When Be hopping between interstitial positions in monoclinic zirconia (path: the lowest for long-range travel along one line, charge +2) is calculated with r2SCAN meta-GGA (remark: it may have changed its form; not checked against measurements), the migration barrier at a hydrostatic volume change of +1.5% is 0.546 eV and the migration barrier at -2% biaxial strain in the (001) plane is 0.566 eV. When P migration by the interstitial mechanism in wurtzite GaN (P63mc) (path: the lowest for long-range travel within one plane, charge +3) is calculated with r2SCAN meta-GGA (remark: a rival form or path lies close; it may have changed its form; not checked against measurements), the migration barrier at a hydrostatic volume change of +1.5% is 1.031 eV, the migration barrier at -2% biaxial strain in the (001) plane is 1.626 eV, the migration barrier at -1% strain under uniaxial stress along [100] in the most favourable orientation is 1.117 eV and the migration barrier at +1% strain under uniaxial stress along [100] in the most favourable orientation is 0.947 eV.